DFT results

titanium carbide (TiC) (Fm3̄m), solute Y atoms, chemical-potential range limited by precipitation of the pure elements or by vacancies forming spontaneously, without other compounds as competing phases
functional: PBEsol on r2SCAN geometries
remark: the same calculation in r2SCAN missed its lab check; this route is in doubt
equilibrium E_a for Ti-vacancy-assisted diffusion from the ground-state site, Ti-rich: 9.24 eV
equilibrium E_a for Ti-vacancy-assisted diffusion from the ground-state site, C-rich: 8.57 eV

TiN (Fm-3m), dissolved Hf, rich limits set by the pure elements or spontaneous vacancies, ignoring other compounds
functional: r2SCAN meta-GGA
remark: this method missed its lab check
equilibrium E_a for Ti-vacancy-assisted diffusion from the ground-state site, Ti-rich: 6.78 eV
equilibrium E_a for Ti-vacancy-assisted diffusion from the ground-state site, N-rich: 4.57 eV

titanium diboride (TiB₂) (P6/mmm), solute Nb atoms, chemical-potential range limited by precipitation of the pure elements or by vacancies forming spontaneously, without other compounds as competing phases
functional: PBEsol on r2SCAN geometries
remark: the same calculation in r2SCAN missed its lab check; may not be converged with the cell's size; this route is in doubt
equilibrium E_a for Ti-vacancy-assisted diffusion from the ground-state site, Ti-rich: 12.82 eV
equilibrium E_a for Ti-vacancy-assisted diffusion from the ground-state site, B-rich: 9.43 eV